{"formula": "Ir thermal ALD on Ir(111) with a CpIr(CO)2–CH3CH2I–H2 pulse sequence", "case": "doses: 10 Pa for 2 s then 100 Pa for 10 s then 100 Pa for 10 s, with 5 s purges", "xc": "a mean-field microkinetic model on r2SCAN+rVV10//rev-vdW-DF2 (worse than guessing on published processes)", "remark": "this model missed its lab check; the precursor already loosens a ligand as it lands; the model has no sink for the precursor's carbon, so any that stays limits growth; no growth of Ir; that may be false, as this functional puts deposition too far uphill", "net growth per cycle (GPC) of Ir at 100 °C [atoms/nm²]": 0.00}